Calculated properties

Q: What does r2SCAN + Kubo-Greenwood on PBEsol geometries give for randomly located nickel vacancy defects (V_Ni) in cubic Ni₃Al in Pm-3m (defect concentration 2.9 per 100 sites overall, 4% on the Ni sublattice, FM starting configuration, frozen lattice, orientationally averaged, 1/ρ = 1/ρ_↑ + 1/ρ_↓) (remark: the extrapolation to zero broadening is over 20% unsure; spin mixing could raise it; spin-orbit coupling, which is left out, would probably raise it; any ferromagnetism of this host is weak, and may not be real; this functional tends to overestimate metals' moments)?
A: The residual resistivity is 22.3 μΩ cm and the residual resistivity per defect concentration is 7.7 μΩ cm per % of sites.